First-principles data

With DD-PBE0 on HSE06 geometries, we obtain for an oxygen divacancy in hexagonal GeO2 (charge -1, spin 1/2, about C2 symmetry, nucleus: Ge with 3 O at 1.80 to 1.82 Å, 2.74 Å from the atom with the most spin, mean of 2 alike) a quadrupole coupling eQVzz/h of ⁷³Ge of 53.6 MHz and a net spin on the atom (in its Voronoi cell) of 0.207 electrons.